When the reaction O-H* + O-Sn(NMe2)3* → (O)2Sn(NMe2)2* + HNMe2 (later ligand exchange; following O-H* + Sn(NMe2)4 → O-Sn(NMe2)3* + HNMe2; the grafted Sn is bonded to two O of the surface) on hydroxylated monoclinic HfO2(-111) with 2.3×10¹⁴ cm⁻² terminal and 2.3×10¹⁴ cm⁻² bridging OH groups (1.31 nm² cell) is calculated with HSE06-D3(BJ)//r2SCAN+rVV10 (remark: r2SCAN+rVV10 missed its lab check on barriers; other bonds change too), the overall barrier (largest rise from any state to a later one, desorption included) is 1.89 eV. When diffusion of F toward the bulk at the Ni/Si-terminated NiSi(010) surface (axes b < a < c, the most weakly bound atom of an adsorbed layer of 5.2 F atoms/nm² (3 per cell), with the others left on the surface, from its most stable site on the surface to that up to 2.15 Å deep) is calculated with r2SCAN+rVV10 on rescaled rev-vdW-DF2 geometries (remark: not checked against measurements; the saddle leads to a state with a displaced host atom), the overall barrier (without zero-point energy) is 4.13 eV. When out-diffusion of oxygen at the (10-10) face of ruthenium (the most weakly bound atom of an adsorbed layer of 14.4 O atoms/nm² (10 per cell), with the others left on the surface, from its most stable site 2.15 to 4.3 Å deep to that up to 2.15 Å deep) is calculated with rev-vdW-DF2 (remark: not checked against measurements), the overall barrier (without zero-point energy) is 1.33 eV, the zero-point correction to the barrier is -0.03 eV and the rate prefactor (300 °C) is 9.1e+12 s⁻¹. We ran r2SCAN+rVV10 on rescaled rev-vdW-DF2 geometries on diffusion of B toward the bulk at the Al/Rh-terminated RhAl(110) surface (1.3 B atoms/nm², from its most stable site up to 2.15 Å deep to that 2.15 to 4.3 Å deep) (remark: not checked against measurements) and found that its overall barrier (without zero-point energy) is 2.55 eV. We ran ωB97M-V//r2SCAN+rVV10 on the ligand transfer F* + BBr3 → Br* + BFBr2, which hands Br to a top Hf atom (originally bonded to 6 F) on amorphous HfF4 model (1.39 nm² cell) (remark: r2SCAN+rVV10 missed its lab check on barriers; a more strongly bound state lies off this path; one site of one small amorphous model) and found that its overall barrier (largest rise from any state to a later one, desorption included) is 0.30 eV. We ran HSE06-D3(BJ)//r2SCAN+rVV10 on the ligand transfer F* + SiCl4 → Cl* + SiFCl3, which hands Cl to a top In atom (originally bonded to 6 F; already with 1 Cl in place of as many F) on InF3(01-12) slab (1.17 nm² cell) (remark: r2SCAN+rVV10 missed its lab check on barriers; a lower path may exist; other bonds change too; the product has a lower form) and found that its overall barrier (largest rise from any state to a later one, desorption included) is 0.88 eV. We ran ωB97M-V//r2SCAN+rVV10 on the reaction O-H* + Zr(NMe2)4 → O-Zr(NMe2)3* + HNMe2 (first ligand exchange) on hydroxylated m-ZrO2(-111) surface bearing 2.3 terminal and 2.3 bridging OH plus 2.3 H2O per nm² (1.33 nm² cell) (remark: r2SCAN+rVV10 missed its lab check on barriers; a barrierless path may exist; a lower path may exist; includes a rearrangement after desorption; other bonds change too) and found that its overall barrier (largest rise from any state to a later one, desorption included) is 0.03 eV. When the etch step *Ga + *NH + HF(g) + H2O(g) → *Ga-F + *NH-H + H2O(g) (HF splitting its H-F bond over Ga and NH, with H2O as the proton's relay) on GaN(10-10) with all top-layer Ga and N atoms singly terminated by NH2 and H, respectively (0.99 nm² cell) is calculated with r2SCAN+rVV10 (remark: not checked against measurements; a better way to the gas may need less; a lower path may exist), the overall barrier (largest rise from any state to a later one, desorption included) is 3.09 eV. When the etch step *Al + *OH + HF(g) → *Al-F + H2O(g) (HF turning OH into H2O) on a-Al2O3 with 7.2 OH/nm² (1.11 nm² cell) is calculated with HSE06-D3(BJ)//r2SCAN+rVV10 (remark: not checked against measurements; a barrierless path may exist; a better way to the gas may need less; one patch of a glass that a learned potential made; other bonds change too; the surface is metastable, as it has a lower form), the overall barrier (largest rise from any state to a later one, desorption included) is 0.90 eV. When the reaction Si-H* + VOCl3 → Si-VOCl2* + HCl (ligand exchange on a hydrogen-ended surface) on Si(100)-(2×1)-H with singly H-terminated dimer atoms (1.18 nm² cell) is calculated with r2SCAN+rVV10 (remark: not checked against measurements; includes a rearrangement after desorption), the overall barrier (largest rise from any state to a later one, desorption included) is 1.37 eV. When the ligand transfer F* + HCl → Cl* + HF, which hands Cl to a top La atom (originally bonded to 9 F) on LaF3(0001) slab (1.33 nm² cell) is calculated with rev-vdW-DF2//r2SCAN+rVV10 (remark: r2SCAN+rVV10 missed its lab check on barriers; a more strongly bound state lies off this path), the overall barrier (largest rise from any state to a later one, desorption included) is 0.47 eV. We ran RPBE//r2SCAN+rVV10 on the ligand transfer F* + CCl4 → Cl* + CFCl3, which hands Cl to a top Al atom (originally bonded to 5 F) on 5-coordinate surface site on α-AlF3(01-12) (1.92 nm² cell) (remark: r2SCAN+rVV10 missed its lab check on barriers; the ligand ends on another atom; the saddle may be that of another motion) and found that its overall barrier (largest rise from any state to a later one, desorption included) is 1.15 eV. When the reaction N-H* + SiBr4 → N-SiBr3* + HBr (first ligand exchange) on (0001) face of β-Si3N4 bearing 6.0 NH2 and 6.0 NH per 100 Å² (1.50 nm² cell) is calculated with HSE06-D3(BJ)//r2SCAN+rVV10 (remark: r2SCAN+rVV10 missed its lab check on barriers; includes a rearrangement after desorption), the overall barrier (largest rise from any state to a later one, desorption included) is 0.29 eV. We ran HSE06-D3(BJ)//r2SCAN+rVV10 with a ωB97M-V cluster correction on the reaction O-MoCl4* + iPrOH → O-MoCl3(OiPr)* + HCl (co-reactant's ligand exchange; following O-H* + MoCl5 → O-MoCl4* + HCl; the grafted Mo is bonded to one O of the surface) on hydroxylated (101) surface of α-cristobalite SiO2, 4.9 OH nm⁻², all single silanols (1.63 nm² cell) (remark: r2SCAN+rVV10 missed its lab check on barriers; the path ends above the lowest product, and the step's own rise may be far lower) and found that its overall barrier (largest rise from any state to a later one, desorption included) is 1.19 eV. We ran BEEF-vdW on rescaled rev-vdW-DF2 geometries on O out-diffusion at the stepped Rh(211) surface (the most weakly bound atom of an adsorbed layer of 5.6 O atoms/nm² (4 per cell), with the others left on the surface, from its most stable site up to 2.15 Å deep to that on the surface) (remark: not checked against measurements) and found that its overall barrier (without zero-point energy) is 0.38 eV. When the reaction SiH2Cl* + H* → SiH2* + HCl(g) (elimination from an adsorbed fragment; the group's Cl leaves with the other site's H) at neighbouring atoms of two dimers in one row (Ge-SiH2Cl and Ge-H) on otherwise H-covered Ge(001)-2×1 (2.56 nm² cell) is calculated with rev-vdW-DF2//r2SCAN+rVV10 (remark: not checked against measurements; the path ends above the lowest product, and the step's own rise may be far lower; the path's product lies well above the lowest), the overall barrier (largest rise from any state to a later one, desorption included) is 2.57 eV.